First-principles data

Task: estimate the r²SCAN result for Zn3HgS2Se2 (R3m).
Answer: hole mass (harmonic mean over directions) 0.311 m_e

Task: estimate the DFT-LDA result for magnesium silver scandium selenide (MgAgScSe3) (Cm) (in the MgAgGaSe3 lattice) (remark: doubtful).
Answer: hole mass (harmonic mean over directions) 1.155 m_e

Task: estimate the r2SCAN+rVV10 result for C10H10Br2N2Pd (C2/m) (remark: doubtful).
Answer: hole mass (harmonic mean over directions) 4.346 m_e

Q: What does TASK give for Ga2Se2S (Cm) (in the Sb2Se2S lattice) (remark: doubtful: a control may not isolate what it is meant to, or may not be quite as described)?
A: The hole mass (harmonic mean over directions) is 1.431 m_e.

Q: What does WC give for magnesium mercury selenide (Mg2Hg3Se5) (I-4m2)?
A: The hole mass (harmonic mean over directions) is 0.158 m_e.

Task: estimate the r2SCAN+rVV10 result for sodium scandium oxide (NaScO2) (R-3m) (in the NaYbO2 lattice).
Answer: hole mass (harmonic mean over directions) 2.271 m_e

Task: estimate the HISS result for C10F8 (P21/c) (+2.4% uniaxial strain along [010], other dimensions held) (remark: doubtful).
Answer: hole mass (harmonic mean over directions) 7.942 m_e

Q: What does BEEF-vdW give for Cu2ZnTiS2Se2 (Fmm2)?
A: The hole mass (harmonic mean over directions) is 0.978 m_e, the shear modulus (Hill average) is 19.71 GPa, the Young's modulus (Hill average) is 53.58 GPa, the Poisson's ratio (Hill average) is 0.359 and the longitudinal speed of sound in a polycrystal is 4.462 km/s.

Task: estimate the EV93 result for C16H11IO (P1) (at a pressure of 1 GPa) (remark: doubtful).
Answer: hole mass (harmonic mean over directions) 2.651 m_e

Task: estimate the r²SCAN result for barium aluminum tin oxide (BaAl2SnO6) (R-3).
Answer: hole mass (harmonic mean over directions) 1.760 m_e

Task: estimate the mTASK result for Sc2AsSbO8 (Cmmm).
Answer: hole mass (harmonic mean over directions) 1.874 m_e

Task: estimate the HLE17 result for Sn3SiS4Se4 (P2/m) (+1.5% biaxial strain in the (100) plane, other dimensions held).
Answer: hole mass (harmonic mean over directions) 1.767 m_e

Task: estimate the WC result for double perovskite MgLa2GeO6 ((0001) plane strained biaxially by -3%) (remark: doubtful).
Answer: hole mass (harmonic mean over directions) 1.649 m_e

Q: What does mBEEF give for Al4NP2As (Pmm2) (remark: doubtful)?
A: The hole mass (harmonic mean over directions) is 0.415 m_e.

Q: What does r²SCAN give for sodium silver thallium fluoride (Na2AgTlF6) (R3) (at a pressure of 7.5 GPa) (remark: doubtful)?
A: The hole mass (harmonic mean over directions) is 8.307 m_e.

Q: What does HSEsol give for CSe2 (P42/mnm) (remark: doubtful)?
A: The hole mass (harmonic mean over directions) is 0.845 m_e.

Q: What does r2SCAN+rVV10 give for lead cadmium iodide (Pb2CdI6) (P-31m)?
A: The hole mass (harmonic mean over directions) is 0.686 m_e.

Task: estimate the revTPSS result for Cd4S2SeTe (P-4m2).
Answer: hole mass (harmonic mean over directions) 0.234 m_e

Task: estimate the vdW-DF2 result for barium aluminum oxide (Ba2Al2O5) (P4/mmm) (at a pressure of 10 GPa) (remark: doubtful).
Answer: hole mass (harmonic mean over directions) 1.093 m_e

Task: estimate the rMS-RPBEl result for cytosine monohydrate (C4H7N3O2).
Answer: hole mass (harmonic mean over directions) 5.252 m_e

Q: What does SG4 give for Sr2HfTiO6 (I4/m) (remark: doubtful)?
A: The hole mass (harmonic mean over directions) is 1.726 m_e.

Task: estimate the r²SCAN result for LaFBr2 (R3m) (in the LaFI2 lattice).
Answer: hole mass (harmonic mean over directions) 2.423 m_e

Q: What does r²SCAN give for K4OBr2 (I4/mmm) (uniaxial [110] strain of +3%, laterally clamped) (remark: doubtful)?
A: The hole mass (harmonic mean over directions) is 1.685 m_e.

Q: What does vdW-DF3-opt1 give for Li3AuI4 (Amm2)?
A: The hole mass (harmonic mean over directions) is 0.666 m_e.